r2SCAN+rVV10 predicts that AgSiF₅ in I-4, no. 82 has a calculated Kane energy parameter of the lowest vertical band-to-band transition of 0.02 eV. r2SCAN+rVV10 predicts that Rb₂Te₂ in P-62m, no. 189 (gap: HSE06, wavelength: 500, thickness: 500) has a calculated Kane energy parameter of the lowest vertical band-to-band transition of 0.05 eV. r²SCAN predicts that AlSiTe₃ in R-3, no. 148 has a calculated Kane energy parameter of the lowest vertical band-to-band transition of 0.16 eV and a calculated blueshift of the optical absorption onset from the electronic band gap of 0.24 eV. r²SCAN predicts that Ca₄AsCl₅ in P-3m1, no. 164 has a calculated Kane energy parameter of the lowest vertical band-to-band transition of 1.65 eV. r2SCAN+rVV10 predicts that Ga₃SbTe₂ in P3m1, no. 156 has a calculated Kane energy parameter of the lowest vertical band-to-band transition of 2.28 eV. r2SCAN+D4 predicts that beta-zirconium nitride iodide has a calculated Kane energy parameter of the lowest vertical band-to-band transition of 0.00 eV and a calculated blueshift of the optical absorption onset from the electronic band gap of 1.33 eV. r2SCAN+rVV10 predicts that Cd2ZnTe3 in C2 has a calculated Kane energy parameter of the lowest vertical band-to-band transition of 12.91 eV and a calculated blueshift of the optical absorption onset from the electronic band gap of 0.07 eV. r2SCAN+rVV10 predicts that Zn₃Te₄ in C2, no. 5 has a calculated Kane energy parameter of the lowest vertical band-to-band transition of 0.17 eV and a calculated blueshift of the optical absorption onset from the electronic band gap of 0.62 eV. r²SCAN gives beta-aluminium titanate in Cmcm, no. 63 a calculated Kane energy parameter of the lowest vertical band-to-band transition of 0.10 eV. r2SCAN+rVV10 predicts that LuWSe₂Br₃ in P3, no. 143 has a calculated Kane energy parameter of the lowest vertical band-to-band transition of 3.02 eV. r2SCAN+rVV10 predicts that Cd2WS4Cl2 in C222 has a calculated Kane energy parameter of the lowest vertical band-to-band transition of 0.02 eV. r²SCAN gives sodium hexafluorohafnate in P-31m, no. 162 (gap: HSE06, wavelength: 589, thickness: 500) a calculated Kane energy parameter of the lowest vertical band-to-band transition of 1.96 eV. r2SCAN+rVV10 gives Ag₂GeBr₆ in C2/m, no. 12 a calculated Kane energy parameter of the lowest vertical band-to-band transition of 0.01 eV and a calculated blueshift of the optical absorption onset from the electronic band gap of 0.43 eV. r²SCAN predicts that LuGaF6 in R-3 (gap: HSE06, wavelength: 589, thickness: 500) has a calculated Kane energy parameter of the lowest vertical band-to-band transition of 1.61 eV. r²SCAN gives BaGaSiH in P3m1, no. 156 a calculated Kane energy parameter of the lowest vertical band-to-band transition of 1.00 eV and a calculated blueshift of the optical absorption onset from the electronic band gap of 0.51 eV. r²SCAN predicts that Hg₆(PF₆)Te₄F₃ in P1, no. 1 has a calculated Kane energy parameter of the lowest vertical band-to-band transition of 0.01 eV. r²SCAN gives RbBr₂Cl in R3m, no. 160 a calculated Kane energy parameter of the lowest vertical band-to-band transition of 0.00 eV. r²SCAN predicts that ZnSb2Br2 in R-3m has a calculated Kane energy parameter of the lowest vertical band-to-band transition of 1.11 eV and a calculated blueshift of the optical absorption onset from the electronic band gap of 1.00 eV. r2SCAN+rVV10 predicts that MgSn₂Br₄Cl₂ in C2/m, no. 12 has a calculated Kane energy parameter of the lowest vertical band-to-band transition of 0.00 eV. r²SCAN predicts that Ba₃Zn₂As₂O₂ in C2/m, no. 12 has a calculated Kane energy parameter of the lowest vertical band-to-band transition of 0.00 eV and a calculated blueshift of the optical absorption onset from the electronic band gap of 0.26 eV. r2SCAN+rVV10 predicts that tellurium diiodide in C2/m, no. 12 has a calculated Kane energy parameter of the lowest vertical band-to-band transition of 0.00 eV. r²SCAN gives GaBr2O4(ClO2) in P1 (gap: HSE06, wavelength: 589, thickness: 500) a calculated Kane energy parameter of the lowest vertical band-to-band transition of 0.03 eV. r²SCAN predicts that NaSnN in P6₃mc, no. 186 has a calculated Kane energy parameter of the lowest vertical band-to-band transition of 2.66 eV and a calculated blueshift of the optical absorption onset from the electronic band gap of 0.51 eV. r²SCAN predicts that Ba₃Hf₂O₇ in I4/mmm, no. 139 has a calculated Kane energy parameter of the lowest vertical band-to-band transition of 0.00 eV. r2SCAN+D4 gives 3R-molybdenum ditelluride a calculated Kane energy parameter of the lowest vertical band-to-band transition of 1.42 eV. r²SCAN predicts that KTaMoO₆ in Cmm2, no. 35 (gap: G0W0, wavelength: 285, thickness: 500) has a calculated Kane energy parameter of the lowest vertical band-to-band transition of 0.00 eV. r2SCAN+rVV10 gives K₃BaVS₅ in P6₃mc, no. 186 a calculated Kane energy parameter of the lowest vertical band-to-band transition of 0.00 eV. r²SCAN predicts that AgTi2(AsO4)3 in R-3c has a calculated Kane energy parameter of the lowest vertical band-to-band transition of 0.01 eV. r²SCAN predicts that BaAgP in P63/mmc (gap: HSE06, wavelength: 589, thickness: 500) has a calculated Kane energy parameter of the lowest vertical band-to-band transition of 6.71 eV. r2SCAN+rVV10 gives NaGaTe₂ in I4/mcm, no. 140 a calculated Kane energy parameter of the lowest vertical band-to-band transition of 0.00 eV. r2SCAN+rVV10 predicts that Cs₂Ag₃I₇ in Pm, no. 6 has a calculated Kane energy parameter of the lowest vertical band-to-band transition of 0.00 eV. r2SCAN+rVV10 predicts that LiYSe₂ in P3m1, no. 156 has a calculated Kane energy parameter of the lowest vertical band-to-band transition of 0.00 eV.